Simulation summary

[r2SCAN+rVV10] clean (100)-oriented TiN surface, reaction Ru(tmm)(CO)3 → Ru(tmm)(CO)2* + CO* (Ru(tmm)(CO)3 = tricarbonyl(trimethylenemethane)ruthenium) at a full inhibitor layer of iodoethane (bound by EtI → C2H5* + I*; 1.7 per nm²), 1.78 nm² cell (remark: an unconfirmed saddle): q_Bader of the reacting Ti atom at the transition state = 1.86 e, q_Bader of the reacting Ru atom at the transition state = 0.78 e, q_Bader of the reacting C atom at the transition state = 0.81 e